crystal  functional  result
Σ7(213̄0) GB in Ti with co-segregated B and Be  VASP (PBEsol)  grain-boundary energy γGB -0.105 J/m²; interfacial work of separation 3.90 J/m²; energy change on solute segregation -0.717 eV per solute
boron-decorated Σ5(310) boundary of tantalum  GGA-PBE  grain-boundary energy γGB 0.167 J/m²; segregation energy of the least strongly bound solute atom -2.68 eV; grain boundary excess volume per unit area 0.349 angstrom
Ir Σ5(310) with S and Y  GGA-PBE  grain-boundary energy γGB -2.15 J/m²; energy change on solute segregation -2.78 eV per solute; GB embrittlement potency 1.40 eV per solute; segregation energy of the least strongly bound solute atom -2.44 eV
W Σ5(310) GB + 2B  Ours   (PBE)  grain-boundary energy γGB -2.03 J/m²; interfacial work of separation 6.08 J/m²; grain boundary excess volume per unit area 0.469 angstrom
Bi-segregated Σ11 (113) Pt GB  Ours   (PBE)  grain-boundary energy γGB 0.061 J/m²; segregation energy of the least strongly bound solute atom -0.656 eV; grain boundary excess volume per unit area 0.745 angstrom
Σ11(113) GB in Al with two segregated Co atoms  VASP (PBEsol)  grain-boundary energy γGB -0.148 J/m²; energy change on solute segregation -0.380 eV per solute; grain boundary excess volume per unit area 0.475 angstrom
bismuth-decorated Σ5(310) boundary of nickel  VASP (PBEsol)  grain-boundary energy γGB 0.071 J/m²; energy change on solute segregation -1.61 eV per solute; GB embrittlement potency 1.80 eV per solute; segregation energy of the least strongly bound solute atom -1.61 eV
Ti Σ7(21-30) with two Ni  VASP (PBEsol)  grain-boundary energy γGB -0.285 J/m²; energy change on solute segregation -0.914 eV per solute; grain boundary excess volume per unit area 0.629 angstrom
Σ11(113) GB in Al with two segregated C atoms  GGA-PBE  grain-boundary energy γGB -0.288 J/m²; energy change on solute segregation -0.595 eV per solute; segregation energy of the least strongly bound solute atom -0.682 eV; grain boundary excess volume per unit area 0.288 angstrom
Σ7(213̄0) GB in Ti with co-segregated Ca and Cl  Ours   (PBE)  grain-boundary energy γGB -0.430 J/m²; energy change on solute segregation -1.20 eV per solute
Σ5(310) grain boundary in aluminum with co-segregated calcium and hydrogen  VASP (PBEsol)  grain-boundary energy γGB -0.603 J/m²; energy change on solute segregation -0.930 eV per solute; grain boundary excess volume per unit area 1.34 angstrom
Ag Σ5(310) with B and Zr  Ours   (PBE)  grain-boundary energy γGB -0.451 J/m²; interfacial work of separation 1.75 J/m²; grain boundary excess volume per unit area 1.08 angstrom
Al Σ11(113) GB with Au and Co solutes  Ours   (PBE)  grain-boundary energy γGB 0.007 J/m²; interfacial work of separation 1.62 J/m²; grain boundary excess volume per unit area 0.767 angstrom
Zr-segregated Σ11 (113) Ag GB  GGA-PBE  grain-boundary energy γGB 0.115 J/m²; interfacial work of separation 1.74 J/m²; segregation energy of the least strongly bound solute atom -0.213 eV; grain boundary excess volume per unit area 0.637 angstrom
Σ5(310) grain boundary in molybdenum with co-segregated boron and phosphorus  VASP (PBEsol)  grain-boundary energy γGB -1.14 J/m²; GB embrittlement potency -0.077 eV per solute; grain boundary excess volume per unit area 0.639 angstrom
tantalum-decorated Σ5(310) boundary of cobalt  VASP (PBEsol)  grain-boundary energy γGB 0.438 J/m²; energy change on solute segregation -1.17 eV per solute; GB embrittlement potency -0.903 eV per solute; segregation energy of the least strongly bound solute atom -1.17 eV